First-principles data

Si: silicon with 1 As added and 3 Si removed, in charge state −2, structure 87ce25 / PBEsol / net change in energy since the start -0.80 eV
HfO2: monoclinic HfO2 with 1 N and 1 O added, in charge state −1, structure 63dcc6 / PBEsol / net change in energy since the start -0.38 eV